Simulation summary

[PBE] IrAuAg2 in #25: density of electronic states g(E) within roughly 0.4 eV on either side of the Fermi level = 0.671 states/eV per atom
[r2SCAN] NiAs-type CrTe in #194, (11-20) facet, 4.0 Å thick layer: density of electronic states g(E) within roughly 0.4 eV on either side of the Fermi level = 0.558 states/eV per atom, spin polarization around the Fermi energy = 98.54 %, largest single-site spin moment (m_max) = 3.686 μB